Relaxed structures from a DFT study of randomly placed Ta atoms on Al sites in Al (Fm-3m); 12.0 per 100 lattice sites

They can include metastable forms, forms that only their symmetry keeps from distorting, and reference structures, such as a clean host or a free molecule. Many lattices were held, and may come from another functional. Learned potentials proposed many of the starting structures, and made any amorphous part.

A periodic cell (183 Al and 25 Ta atoms), relaxed in PBEsol with the lattice free:
208
Lattice="4.0676 -9.9772 10.0377 3.9897 -8.0171 -12.0495 14.1123 5.9967 0.0602" pbc="T T T"
Al 18.073 -2.014 -11.957
Al 6.044 -8.073 -10.112
Ta 8.018 -6.013 -10.146
Al 12.163 -6.041 -10.053
Al 10.071 -4.084 -10.023
Al 14.112 -3.95 -9.965
Al 18.094 -4.011 -10.011
Al 16.092 -2.011 -9.944
Ta 5.995 -10.046 -8.099
Al 7.993 -7.997 -8.101
Al 10.042 -6.02 -8.118
Al 7.988 -4.065 -8.061
Al 10.073 -9.98 -8.01
Al 4.002 -8.02 -8.016
Al 12.104 -8.031 -8.006
Al 6.054 -6.069 -8.049
Al 14.074 -5.977 -8.006
Al 18.09 -5.975 -8.012
Ta 12.062 -4.019 -8.044
Al 14.031 -1.992 -7.993
Al 16.099 -3.971 -7.912
Al 16.086 -0.023 -7.92
Al 8.027 -9.967 -6.085
Ta 6.025 -8.05 -6.069
Al 10.022 -4.094 -6.088
Ta 6.011 -11.952 -6.029
Al 10.046 -11.936 -6.02
Al 12.099 -9.97 -5.953
Al 10.055 -8.002 -6.036
Al 14.094 -7.973 -5.965
Al 18.108 -7.902 -6.002
Al 4.057 -6.008 -5.99
Al 8.033 -6.043 -6.008
Al 12.05 -6.006 -6.018
Al 16.062 -5.97 -6.011
Ta 2.013 -4.043 -6.002
Al 6.104 -3.998 -6.001
Al 14.028 -4.029 -5.969
Al 18.134 -4.015 -5.951
Al 12.003 -2.061 -6.001
Al 8.044 -1.988 -6.012
Al 14.106 -0.038 -5.972
Al 16.089 -2.054 -5.941
Al 9.985 -14.017 -4.066
Al 10.015 -2.085 -4.076
Al 16.178 -11.961 -4.02
Al 8.025 -11.938 -3.974
Al 10.032 -10.004 -3.987
Al 14.156 -10.015 -3.955
Al 18.178 -10.049 -3.98
Al 4.069 -8.031 -4.045
Al 7.988 -8.04 -3.989
Al 16.161 -7.975 -4.021
Ta 6.061 -6.016 -4.03
Al 10.049 -6.005 -3.969
Al 4.043 -4.062 -4.04
Al 8.038 -4.031 -4.01
Al 6.065 -2.005 -4.012
Al 12.087 -0.058 -3.985
Al 7.999 0.006 -3.966
Al 16.13 -0.044 -3.951
Al 14.091 1.911 -3.951
Al 12.082 -12.017 -3.946
Al 6.101 -9.995 -3.945
Al 12.098 -8.013 -3.925
Al 20.178 -7.974 -3.916
Al 14.098 -5.982 -3.917
Al 18.19 -5.963 -3.923
Al 12.066 -4.021 -3.9
Al 16.154 -4.026 -3.916
Al 14.121 -2.04 -3.937
Al 10.067 -16.026 -2.052
Al 4 -1.989 -2.086
Ta 10.081 -0.14 -2.06
Al 8.054 -14.105 -1.98
Al 12.024 -13.982 -1.975
Ta 16.273 -13.923 -1.959
Al 16.073 -10.031 -1.963
Al 10.086 -8.059 -1.994
Al 6.035 -8.011 -1.951
Al 14.133 -7.987 -1.989
Al 18.147 -8.046 -1.977
Ta 16.182 -6.088 -1.988
Al 4.096 -6.035 -1.986
Al 8.013 -5.98 -2.014
Al 12.004 -5.97 -1.954
Al 1.972 -3.982 -2.002
Ta 6.024 -3.976 -2.016
Ta 10.004 -3.906 -1.955
Ta 8.019 -2.008 -2.022
Al 12.14 -2.02 -1.963
Al 6.078 0.034 -1.988
Al 12.016 1.998 -1.97
Al 14.005 4.063 -1.991
Al 10.023 -12.05 -1.941
Al 14.099 -12.058 -1.939
Al 6.133 -11.927 -1.916
Al 18.138 -11.934 -1.875
Ta 20.106 -10.051 -1.938
Ta 8.131 -9.996 -1.95
Al 12.101 -10.046 -1.949
Al 14.212 -4.025 -1.932
Al 18.124 -3.976 -1.906
Al 16.223 -1.961 -1.924
Al 14.145 -0.001 -1.902
Al 2.041 -1.964 -0.092
Al 10.101 1.992 -0.051
Al 7.988 -16.014 -0.016
Ta 10.036 -14.103 0.01
Al 8.102 -12.042 -0.001
Al 10.072 -9.996 0.047
Al 14.099 -10.017 0.017
Al 6.071 -9.943 -0.016
Al 8.094 -8.001 0.003
Al 12.107 -8.009 -0.013
Al 20.136 -8.04 -0.007
Al 18.154 -6.072 0.031
Al 6.018 -5.981 0.024
Al 10.028 -5.986 -0.009
Al 14.141 -6.013 -0.027
Al 16.199 -4.056 -0.005
Al 12.096 -4.041 -0.005
Al 4.035 -3.936 -0.045
Al 8.037 -3.934 0.034
Al 6.032 -1.988 -0.022
Al 14.148 -2.017 -0.016
Al 8.094 -0.085 0
Al 4.077 0.006 -0.035
Al 12.093 -0.017 0.008
Al 14.048 2.069 0.007
Al 12.029 -12.022 0.067
Ta 16.056 -12.011 0.056
Al 18.119 -10.046 0.061
Ta 4.019 -7.991 0.105
Al 16.104 -8.018 0.056
Ta 10.155 -2.023 0.095
Al 16.183 0.002 0.052
Al 6.164 2.054 0.058
Ta 12.028 4.077 0.081
Al 2.019 -3.96 1.921
Al 8.055 -14.036 2.016
Al 6.067 -12.003 2.023
Al 10.041 -12.015 2.022
Al 6.05 -8.005 2.011
Al 10.117 -7.998 2.049
Al 8.074 -6.008 2.026
Al 12.089 -6.01 2.021
Al 4.036 -5.948 2.01
Al 18.174 -4.061 2.011
Al 14.115 -4.027 1.973
Al 4.063 -2.026 2.028
Al 8.106 -2.03 2.048
Al 16.12 -2.017 2.031
Al 6.078 0.011 1.994
Al 14.132 0.024 1.994
Al 12.066 2.04 2.01
Al 14.096 -11.986 2.053
Al 8.082 -9.962 2.074
Al 12.118 -9.985 2.087
Al 16.081 -10.02 2.082
Al 14.112 -7.992 2.076
Al 18.153 -8.047 2.084
Al 16.149 -6.029 2.089
Al 6.074 -3.971 2.055
Al 10.106 -4.005 2.079
Al 12.149 -2.019 2.054
Al 10.117 -0.032 2.071
Al 4.009 -7.938 4.035
Al 16.143 -3.98 3.986
Al 4.031 -3.944 4.026
Al 8.099 -12.014 4.06
Ta 14.133 -9.978 4.126
Al 6.042 -9.931 4.053
Al 10.098 -9.898 4.094
Al 8.092 -7.951 4.09
Al 16.084 -7.997 4.101
Al 6.03 -5.973 4.066
Al 10.14 -6.006 4.101
Al 18.193 -6.016 4.092
Al 14.065 -5.949 4.065
Al 8.119 -3.994 4.084
Al 12.126 -3.975 4.105
Al 10.152 -1.992 4.139
Al 14.161 -1.958 4.053
Al 12.133 0.041 4.067
Al 16.134 0.063 4.061
Al 12.119 -7.985 4.175
Al 5.971 -11.988 5.986
Al 8.103 -9.927 6.039
Al 5.946 -7.966 6.012
Al 8.037 -5.971 6.039
Al 16.17 -5.992 5.989
Al 4.014 -5.884 6.037
Ta 18.056 -3.961 6.008
Ta 14.239 -3.939 5.981
Al 16.143 -1.963 6.045
Al 14.072 -7.987 6.103
Ta 10.072 -7.896 6.148
Ta 12.099 -5.927 6.132
Al 10.104 -3.972 6.115
Al 12.196 -1.972 6.074
Al 5.995 -9.956 7.948
Al 3.954 -8.037 8.024
Al 8.039 -7.912 8.017
Al 14.2 -5.853 8.022
Al 12.208 -7.974 8.06
Al 10.18 -5.963 8.144
Al 16.14 -3.973 8.072

A periodic cell (183 Al and 25 Ta atoms), relaxed in PBEsol with the lattice free:
208
Lattice="4.0191 -8.075 -11.9598 -12.0939 4.0837 -8.0166 7.963 12.0416 -3.9642" pbc="T T T"
Al -0.097 5.991 -21.971
Al -2.064 3.959 -21.937
Al -4.15 0.112 -19.962
Al -4.093 3.993 -19.994
Al -0.049 4.006 -19.951
Al -2.049 6.008 -19.95
Al -6.126 -1.931 -19.938
Al -2.079 2.008 -19.932
Al 1.926 6.048 -19.908
Al -0.103 8.03 -19.877
Al -4.104 -1.964 -17.964
Al -2.109 0.034 -17.961
Ta 1.941 0.054 -17.975
Ta -0.078 2.001 -17.964
Al -2.055 4.007 -17.971
Al 5.952 3.985 -17.987
Al -4.11 6.006 -17.989
Ta 4.015 6.05 -17.998
Al -6.089 -4.015 -17.894
Al -8.076 -2.007 -17.93
Al -6.117 0.047 -17.94
Al -4.134 2.039 -17.945
Al 3.976 1.995 -17.901
Al 1.946 4.087 -17.896
Al -0.094 6.089 -17.899
Al 1.973 8.036 -17.911
Al -2.133 8.064 -17.906
Al -0.057 10.065 -17.888
Al -2.076 12.06 -17.924
Al 0.011 -4.06 -16.019
Al 1.953 -2.028 -15.983
Al -4.049 0.004 -15.955
Al -6.122 2.038 -15.959
Al -2.052 1.979 -15.962
Al -4.09 4.026 -16.008
Ta -0.117 4.028 -15.974
Al 3.941 4.064 -15.973
Al -2.079 6.039 -15.952
Al 5.991 5.983 -15.981
Al 1.956 6.084 -15.958
Al -4.162 8.017 -15.956
Al -3.975 -3.963 -15.914
Al -6.02 -2.033 -15.935
Al -1.97 -2.03 -15.934
Al 0.046 -0.064 -15.92
Al -8.025 -0.046 -15.924
Al 3.844 -0.031 -15.869
Ta 1.953 2.03 -15.911
Al 5.962 1.982 -15.927
Al 8.022 3.94 -15.92
Al 3.937 7.989 -15.939
Al -0.026 8.109 -15.929
Al -2.11 10.096 -15.927
Al 2.007 10.061 -15.88
Al 0.07 -6.181 -13.957
Al -1.963 -4.054 -13.981
Al 2.013 -4.133 -13.971
Al 5.899 -0.073 -13.971
Al -6.032 0.074 -13.951
Al -8.091 2.049 -14
Al -4.083 2.061 -14.027
Al 3.953 2.056 -13.994
Al -6.104 4.037 -13.999
Al -2.07 4.018 -13.961
Al 1.942 4.038 -14.019
Al 5.961 4.005 -13.958
Al -4.101 5.989 -13.983
Al -0.034 6.08 -14.041
Al -6.151 8.01 -13.995
Al -2.124 8.035 -14.011
Al -4.155 10.07 -14.01
Al -0.035 10.088 -13.962
Al -2.11 12.08 -13.971
Ta 0.065 -2.147 -13.926
Ta 3.879 -2.099 -13.912
Al -4.016 -1.957 -13.931
Al -1.95 -0.025 -13.939
Al 1.932 -0.015 -13.922
Al -0.011 2.047 -13.946
Al 8.043 1.957 -13.935
Ta 10.071 3.913 -13.919
Al 8.071 5.94 -13.866
Al 3.935 6.079 -13.888
Al 6.067 7.941 -13.912
Ta 1.91 8.091 -13.859
Al 3.992 9.924 -13.928
Al 3.885 0.005 -12.051
Al 0.046 -4.137 -11.976
Al 5.909 -2.007 -11.985
Al 0.028 0.044 -11.983
Al 6.018 1.9 -12.018
Al -10.052 2.002 -11.998
Al -2.097 2.046 -11.984
Ta 2.023 2.093 -12.029
Al 8.011 3.926 -11.982
Al -0.032 4.042 -12.007
Al -8.107 4.068 -11.983
Al -6.12 6.013 -11.968
Al -2.074 6.044 -11.964
Al 1.857 6.087 -11.954
Al -4.155 8.024 -12.017
Al -0.136 8.04 -11.986
Al 3.953 7.965 -11.954
Al -2.134 10.036 -12.041
Al -6.148 10.056 -12.047
Al 1.937 10.111 -11.981
Al -4.149 12.048 -12.014
Al -0.063 12.083 -12.001
Al -2.163 14.089 -12.004
Al 2.067 -6.098 -11.923
Al 3.976 -4.019 -11.91
Al 1.961 -2.056 -11.906
Al -1.973 -2.047 -11.945
Al -7.974 0.073 -11.912
Al -4.014 0.069 -11.933
Al -6.038 2.101 -11.917
Al -4.076 4.044 -11.913
Al 3.987 4.053 -11.948
Ta 6.019 5.959 -11.947
Al 9.999 5.951 -11.928
Ta 8.019 8.012 -11.876
Al -2.002 0.022 -9.978
Al 5.945 -0.048 -10.002
Al 1.945 0.073 -9.981
Al -6.028 0.171 -9.968
Al 4 1.95 -10.022
Al -8.145 2.109 -9.954
Ta -0.117 2.123 -10.01
Al 1.961 4.011 -9.996
Al 6.001 3.956 -9.99
Al -10.126 4.094 -10.02
Ta -0.09 5.992 -9.984
Al -8.189 6.054 -9.975
Al -4.147 6.109 -9.956
Al 3.957 6.106 -10.001
Al -2.121 8.039 -10.012
Al 6.03 7.999 -9.975
Al -6.16 8.077 -10.006
Ta 1.841 8.098 -10.043
Al 3.965 9.933 -9.967
Al -4.114 10.069 -10.022
Al -0.105 10.097 -10.029
Al -2.108 12.095 -10.033
Al 1.875 12.166 -10.012
Al -0.168 14.112 -10.038
Al 2.038 -4.025 -9.896
Al 0.023 -2.042 -9.917
Al 3.976 -2.039 -9.876
Ta -3.978 2.075 -9.901
Al -6.133 4.075 -9.902
Al -2.08 4.094 -9.929
Al 7.969 5.984 -9.94
Al 2.003 2.01 -8.051
Al 3.943 12.041 -8.06
Al -2.004 -2.017 -7.997
Al -4.042 0.015 -8.009
Ta 3.994 -0.043 -7.997
Al -0.056 0.102 -8.01
Al 5.95 1.929 -7.98
Al -1.986 2.119 -7.954
Al -6.119 2.15 -8.022
Al 3.964 4.046 -8.024
Ta -12.033 4.086 -7.99
Al -4.057 4.1 -8.001
Al 5.972 5.99 -7.962
Al -6.152 6.083 -7.985
Al -2.037 6.072 -7.985
Al 1.91 6.104 -8.022
Ta 7.983 7.989 -7.974
Al -4.098 8.114 -8.015
Al -0.129 8.071 -8.03
Al 3.886 8.071 -7.988
Al 1.875 10.045 -7.991
Ta 5.969 10.02 -8.007
Al -2.082 10.1 -8.021
Al -0.096 12.113 -7.998
Al 2.003 -1.999 -7.923
Ta -8.244 4.123 -7.941
Ta 0.045 4.067 -7.945
Ta -4.079 2.045 -6.114
Al -6.096 4.045 -6.057
Al -4.068 6.098 -6.063
Al 0.026 -2.012 -5.972
Al -2.047 0.042 -6.028
Al 2.002 0.013 -6.017
Al 3.957 1.947 -6.001
Al 0.054 2.063 -5.969
Al -2.023 3.999 -6.02
Al 1.978 4.006 -5.954
Al 3.914 6.04 -6
Al -0.09 6.089 -6.014
Ta 5.925 8.007 -6.005
Al 7.936 10.028 -5.982
Al 3.981 10.064 -5.994
Al 6.015 12.018 -6.023
Al 1.889 8.064 -5.927
Al -0.031 0.025 -4.067
Al -2.076 2.023 -4.052
Al -6.014 2.068 -4.067
Ta 1.988 1.969 -3.99
Al 3.906 3.988 -3.972
Al 1.88 6.078 -3.959
Al 3.977 8.033 -3.954
Al 6.022 10.011 -3.971
Al -0.03 3.986 -3.945
Al 0.03 1.919 -2.004
Al 1.918 4.01 -2.009
Al 3.954 6.01 -2.008

A periodic cell (183 Al and 25 Ta atoms), relaxed in PBEsol with the lattice free:
208
Lattice="0.0257 8.0457 12.0956 0.0119 -12.0656 8.0616 15.9664 0.0048 0.0308" pbc="T T T"
Al 0.032 -0.014 0.048
Al 3.95 0.001 0.015
Al 11.958 0.026 0.058
Al 0.046 -2.052 2.013
Al 3.934 -2.019 2.036
Ta 8.054 -2.031 1.967
Ta 11.879 -1.943 2.029
Al 5.988 -0.095 2.006
Al 1.978 -0.023 2.043
Al 9.939 0.057 2.032
Al 13.997 -0.036 2.061
Ta 0.005 -4.056 3.998
Al 4.039 -3.987 4.042
Al 8.017 -4.025 3.961
Al 11.958 -4.012 3.982
Al 6.069 -2.03 4.031
Al 9.947 -2.028 4.044
Al 13.981 -2.022 4.031
Al 4.018 -0.022 4.025
Al 7.947 -0.018 4.004
Al 11.954 -0.012 4.029
Al 2.022 2.014 4.009
Al 9.953 2.004 3.996
Al 13.983 1.999 4.027
Al 5.973 2.074 4
Ta 14.003 -6.015 4.054
Al 1.996 -2.04 4.078
Al 0.028 -0.03 4.062
Al 6.071 -8.014 5.953
Al 1.988 -7.915 6.041
Al 4.081 -6.025 6.008
Al 7.978 -5.986 6.027
Al 11.96 -6.015 6.001
Al 2.056 -4.042 6.046
Al 13.922 -4.002 6.049
Al 9.905 -0.008 6.033
Al 0.025 2.045 5.994
Al 11.962 1.975 6.024
Al 4.02 2.058 6.029
Al 9.986 -8.006 6.069
Al 13.986 -7.976 6.135
Ta 15.93 -5.908 6.115
Al 6.034 -4.011 6.092
Al 10 -4.044 6.083
Ta 0.025 -2.133 6.075
Al 11.953 -2.056 6.071
Al 4.053 -2.032 6.075
Al 7.984 -2.035 6.131
Al 14.018 -0.072 6.082
Al 2.002 -0.047 6.074
Al 5.997 -0.009 6.076
Al 7.965 2.046 6.055
Al 10.014 4.032 6.081
Al 13.965 4.023 6.117
Al 2.012 -9.998 8.037
Al 4.049 -7.998 8.046
Al 13.943 -1.992 8.042
Al 0.065 -0.029 8.033
Al 3.953 -0.045 8.045
Ta 11.922 -0.013 7.958
Ta 2.016 2.034 7.981
Al 9.984 1.978 8.039
Al 5.981 -10.026 8.094
Al 9.985 -10.025 8.119
Al 13.998 -10.001 8.124
Ta 0.032 -7.987 8.104
Al 7.968 -8.01 8.107
Al 11.948 -7.957 8.067
Al 2.002 -6 8.053
Al 6.028 -5.989 8.128
Al 9.987 -6.019 8.098
Al 12.03 -4.11 8.147
Al 3.987 -4.03 8.122
Ta 8.045 -4.023 8.099
Al 2.005 -2.056 8.074
Al 6.024 -2.061 8.127
Al 10.014 -2.034 8.072
Al 7.989 0.003 8.103
Al 13.984 1.924 8.069
Al 6.009 2.033 8.091
Al 0.033 4.027 8.101
Ta 4.014 3.983 8.111
Al 7.999 4.038 8.061
Al 12.018 3.977 8.064
Al 13.989 -6.047 8.208
Al 15.941 -3.978 8.209
Al 0.072 -10.002 10.045
Ta 4.003 -1.972 10.037
Al 2.008 0.003 9.997
Al 6.009 -0.018 10.048
Ta 0.029 1.995 10.031
Al 11.982 1.957 10.047
Al 10.02 4.055 10.006
Al 7.992 6.045 10.004
Al 4.008 -10.061 10.07
Al 7.921 -10.02 10.086
Al 11.998 -10.008 10.105
Al 9.977 -8.055 10.086
Ta 2.073 -8.025 10.077
Ta 5.927 -8.002 10.081
Al 13.966 -8.012 10.105
Al 0.051 -6.059 10.136
Ta 11.89 -6.102 10.127
Al 3.945 -6.004 10.106
Ta 8.09 -5.984 10.102
Al 10.041 -3.979 10.137
Al 1.979 -3.936 10.143
Al 6.058 -3.937 10.09
Al 8.128 -2.007 10.102
Al 12.014 -1.887 10.095
Al 10.055 -0.025 10.077
Al 13.966 -0.004 10.078
Al 3.989 2.016 10.072
Al 8.028 2.044 10.063
Al 2.022 3.939 10.058
Al 5.987 4.028 10.096
Al 13.985 4.001 10.051
Al 3.945 6.016 10.078
Al 11.994 6.004 10.064
Al 0.045 6.073 10.055
Al 13.92 -4.039 10.162
Al 15.892 -1.964 10.21
Al 3.967 -4.018 12.026
Al 11.962 -4.019 12.034
Al 3.982 0.005 12.047
Al 10.035 2.067 12.029
Al 14.008 2.063 12.046
Al 0.029 4.005 12.027
Al 0.024 -8.028 12.097
Al 3.985 -7.975 12.076
Al 7.986 -8.014 12.073
Al 11.954 -8.046 12.114
Al 13.901 -6.095 12.134
Ta 1.957 -5.994 12.136
Al 6.015 -6.007 12.073
Al 8.076 -3.964 12.104
Al 5.96 -1.999 12.074
Al 2.099 -1.91 12.077
Al 8.05 -0.035 12.091
Al 1.993 1.918 12.138
Al 5.994 1.997 12.113
Al 8.032 4.037 12.064
Al 12.011 4.067 12.118
Al 1.996 5.996 12.071
Al 6.007 6.015 12.094
Al 10.006 6.041 12.051
Al 13.976 6.03 12.139
Al 7.985 8.032 12.106
Al 9.999 -6.041 12.16
Al 15.918 -4.025 12.153
Ta 13.912 -2.017 12.184
Ta 10.103 -1.935 12.162
Al 12.036 0.045 12.165
Al 15.981 -0.009 12.153
Al 3.954 3.982 12.156
Al 8.037 1.956 14.043
Ta 10.019 3.976 14.038
Al 2.04 -7.981 14.144
Al 3.965 -6.079 14.128
Al 7.997 -6.007 14.146
Al 2.082 -4.031 14.078
Al 5.981 -4.032 14.08
Al 10.075 -3.982 14.146
Al 13.917 -4.025 14.147
Al 8.086 -2.029 14.122
Al 6.029 -0.062 14.088
Al 12.047 2.036 14.137
Al 2.018 3.999 14.148
Al 6.014 4.039 14.107
Al 13.979 4.065 14.145
Al 5.998 -7.993 14.168
Al 0.03 -6.014 14.166
Al 12.006 -6.01 14.205
Al 4.015 -2.052 14.17
Al 12.029 -2.078 14.219
Al 15.986 -2.015 14.153
Ta 2.075 -0.09 14.192
Al 10.098 -0.051 14.167
Al 13.988 -0.015 14.166
Al 0.086 1.92 14.172
Al 3.984 1.966 14.155
Al 5.959 -6.023 16.146
Al 10.013 -5.978 16.115
Al 0.121 -4.005 16.123
Al 7.999 -3.993 16.105
Al 5.992 -2.024 16.136
Al 8.084 -0.051 16.081
Ta 4.066 0.006 16.111
Al 2.022 1.988 16.141
Al 6.071 2.018 16.057
Al 9.997 2.048 16.089
Al 2.044 -6.044 16.227
Al 14.036 -5.985 16.184
Al 3.952 -4.038 16.169
Al 2.053 -2.004 16.233
Al 10.066 -2.047 16.205
Al 12.027 0.04 16.158
Al 15.982 0.009 16.175
Ta 12.033 -4.054 16.261
Al 14.032 -2.062 16.257
Al 5.987 -4.022 18.131
Ta 1.995 -4.001 18.207
Al 9.988 -4.038 18.16
Al 14.002 -4.011 18.234
Al 0.048 -1.963 18.225
Al 4.001 -1.977 18.162
Al 8.022 -1.999 18.167
Al 12.022 -1.977 18.194
